With r2SCAN-D4//ωB97X-D3(BJ), we obtain for the gas-phase formation of NbH<sub>4</sub>F and HF from NbH<sub>3</sub>F<sub>2</sub> and H<sub>2</sub> by protonolysis (remark: the same calculation in ωB97M-V missed its lab check on transition metals' reaction enthalpies) a ΔH<sub>r</sub>(T = 298 K) of 233.9 kJ/mol. Calculations on the gas-phase addition Ta((CH3)3CN)(N(CH3)2)3 + SiH4 → Ta((CH3)3CNH)(N(CH3)2)3(SiH3) with ωB97M-V//ωB97X-D3(BJ) (remark: not checked against measurements) yield a ΔH<sub>r</sub>(T = 298 K) of 16.8 kJ/mol, a ΔG<sub>rxn</sub> (100 °C, 1 bar) of 73.2 kJ/mol, a ΔG<sub>rxn</sub> (200 °C, 1 bar) of 88.0 kJ/mol, a ΔG<sub>rxn</sub> (300 °C, 1 bar) of 102.5 kJ/mol and a ΔG<sub>rxn</sub> (400 °C, 1 bar) of 116.7 kJ/mol. Calculations on the gas-phase abstraction from the molybdenum complex Mo(N(CH<sub>3</sub>)<sub>2</sub>)4 by CH<sub>3</sub>, yielding Mo(CH<sub>3</sub>NCH<sub>2</sub>)(N(CH<sub>3</sub>)<sub>2</sub>)3 and CH<sub>4</sub> with ωB97M-V//ωB97X-D3(BJ) (remark: this method missed its lab check on transition metals' reaction enthalpies) yield a ΔH<sub>r</sub>(T = 298 K) of -138.4 kJ/mol, a ΔG<sub>rxn</sub> (100 °C, 1 bar) of -138.2 kJ/mol, a ΔG<sub>rxn</sub> (200 °C, 1 bar) of -138.4 kJ/mol, a ΔG<sub>rxn</sub> (300 °C, 1 bar) of -138.5 kJ/mol and a ΔG<sub>rxn</sub> (400 °C, 1 bar) of -138.6 kJ/mol. Calculations on the gas-phase silylation Co(EtCp)2 + SiH4 → Co(EtCp)(SiH3) + EtCpH (EtCpH: 1-ethylcyclopentadiene) with r2SCAN-D4//ωB97X-D3(BJ) (remark: not checked against measurements) yield a ΔH<sub>r</sub>(T = 298 K) of 180.8 kJ/mol. Calculations on the gas-phase ligand exchange Sn(N(CH3)2)4 + BH3 → SnH(N(CH3)2)3 + BH2N(CH3)2 with PW6B95-D3(BJ)//ωB97X-D3(BJ) (remark: not checked against measurements) yield a ΔH<sub>r</sub>(T = 298 K) of -170.4 kJ/mol. Calculations on the gas-phase formation of SnH<sub>3</sub>(CH<sub>3</sub>) and CH<sub>4</sub> from SnH<sub>2</sub>(CH<sub>3</sub>)<sub>2</sub> and H<sub>2</sub> by protonolysis with PBE0-D3(BJ)//ωB97X-D3(BJ) yield a ΔH<sub>r</sub>(T = 298 K) of -36.0 kJ/mol. Calculations on the gas-phase reaction SiH<sub>3</sub>N(CH<sub>3</sub>)<sub>2</sub> + H<sub>2</sub>O<sub>2</sub> → SiH<sub>2</sub>(N(CH<sub>3</sub>)<sub>2</sub>)(OOH) + H<sub>2</sub> with CCSD(T)//ωB97X-D3(BJ) yield a ΔH<sub>r</sub>(T = 298 K) of -99.5 kJ/mol. Calculations on the gas-phase formation of Si(NH<sub>2</sub>)<sub>2</sub>(OCH<sub>3</sub>)<sub>2</sub> and CH<sub>3</sub>OH from Si(NH<sub>2</sub>)(OCH<sub>3</sub>)<sub>3</sub> and NH<sub>3</sub> by protonolysis with PBE0-D3(BJ)//ωB97X-D3(BJ) yield a ΔH<sub>r</sub>(T = 298 K) of 41.0 kJ/mol.